DFT results

[HSE06-D3(BJ)//r2SCAN+rVV10] SiO2(101) (α-cristobalite, 4.9 single silanols/nm²), reaction O-WCl5* + H → O-WCl4* + HCl (ligand's removal by a hydrogen atom; following O-H* + WCl6 → O-WCl5* + HCl; the grafted W is bonded to one O of the surface), 1.63 nm² cell: calculated initial band gap E_g of the thin slab with its surface states = 3.14 eV, top of the slab's occupied states referenced to vacuum before the step = -8.95 eV, slab LUMO energy relative to vacuum before the reaction step = -5.81 eV, calculated final-state band gap E_g of the thin slab (with surface states, without any gas-phase product) = 2.05 eV, post-reaction HOMO level of the slab relative to E_vac (any gaseous by-product removed) = -6.92 eV, vacuum-referenced LUMO level of the slab after the step and desorption of any gaseous product = -4.88 eV
[r2SCAN+rVV10] hydroxylated α-phase Al2O3(0001) at 15.3 bridging OH per nm², reaction O-H* + AlMe2Cl → O-AlMe2* + HCl (first ligand exchange), 1.37 nm² cell: calculated initial band gap E_g of the thin slab with its surface states = 4.98 eV, calculated final-state band gap E_g of the thin slab (with surface states, without any gas-phase product) = 4.34 eV
[HSE06-D3(BJ)//r2SCAN+rVV10] Si0.5Ge0.5(100)(2×1) with two F per dimer (one on each atom), etch step H(g) → H (on the site's neighbour Si), with the surface's Ge-Si parted (the first reaction of H• near the Si-Si back bond of (*GeF)(*Si)2SiF), near the site: one Si that starts bonded to Si at 2.35, Ge at 2.40, Ge at 2.40 and Ge at 2.40 Å, 1.22 nm² cell (remark: its k-points omit Γ, so the gap may be too wide; one random arrangement of the alloy): calculated energy gap E_g of the thin slab with its surface states prior to the reaction = 1.82 eV, highest occupied orbital energy of the initial slab on the absolute vacuum scale = -7.38 eV, lowest unoccupied level of the slab relative to the vacuum level before reaction = -5.55 eV, calculated band gap of the thin slab with adsorbed products, including surface states = 0.81 eV
[r2SCAN+rVV10] Si(100)-2×1 surface with one NH2 and one H per dimer and all NH2 groups aligned on one side of the row, reaction N-H* + SiH2(NEt2)2 → N-SiH2(NEt2)* + HNEt2 (first ligand exchange), 1.18 nm² cell (remark: its k-points omit Γ, so the gap may be too wide): calculated initial band gap E_g of the thin slab with its surface states = 1.52 eV, calculated final-state band gap E_g of the thin slab (with surface states, without any gas-phase product) = 1.55 eV
[HSE06-D3(BJ)//r2SCAN+rVV10] β-Si3N4(0001) (NH2: 6.0/nm², NH: 6.0/nm²), reaction N-H* + Ti(OMe)4 → N-Ti(OMe)3* + MeOH (first ligand exchange), 1.50 nm² cell: calculated initial band gap E_g of the thin slab with its surface states = 4.14 eV, top of the slab's occupied states referenced to vacuum before the step = -4.87 eV, slab LUMO energy relative to vacuum before the reaction step = -0.73 eV, calculated thin-slab band gap with surface states for the activated complex = 3.57 eV, calculated final-state band gap E_g of the thin slab (with surface states, without any gas-phase product) = 3.75 eV, post-reaction HOMO level of the slab relative to E_vac (any gaseous by-product removed) = -4.91 eV
[HSE06-D3(BJ)//r2SCAN+rVV10] Ge(100)-2×1 with the dangling bond of every dimer atom saturated by one H, etch step (*Ge)2GeI2 → the surface without it + GeI2(g) (GeI2 leaving; once the site has reacted with 1 HI), 1.28 nm² cell (remark: its k-points omit Γ, so the gap may be too wide): calculated energy gap E_g of the thin slab with its surface states prior to the reaction = 1.85 eV, highest occupied orbital energy of the initial slab on the absolute vacuum scale = -5.37 eV, lowest unoccupied level of the slab relative to the vacuum level before reaction = -3.52 eV, calculated electronic gap of the thin product slab (surface states included, no gas-phase products present) = 0.73 eV, E_HOMO of the reacted slab (E_vac = 0, any gas product removed) = -5.23 eV, E_LUMO − E_vac of the slab (after the step, any gaseous product desorbed) = -4.50 eV
[r2SCAN+rVV10] hydroxylated m-HfO2(-111) surface with 2.3 nm⁻² terminal OH, 2.3 nm⁻² bridging OH and 2.3 nm⁻² H2O, reaction O-H* + HfCl4 → O-HfCl3* + HCl (first ligand exchange), 1.31 nm² cell: calculated initial band gap E_g of the thin slab with its surface states = 4.82 eV
[HSE06-D3(BJ)//r2SCAN+rVV10] GaN(10-10) surface with one terminal Ga-F bond per top-layer Ga and one terminal N-H bond per top-layer N, etch step *GaF + HF(g) → *GaF-F + H (on 1 N) (HF splitting its H-F bond), 0.99 nm² cell: calculated energy gap E_g of the thin slab with its surface states prior to the reaction = 3.85 eV, highest occupied orbital energy of the initial slab on the absolute vacuum scale = -8.71 eV, lowest unoccupied level of the slab relative to the vacuum level before reaction = -4.86 eV, calculated band gap of the thin slab with adsorbed products, including surface states = 3.86 eV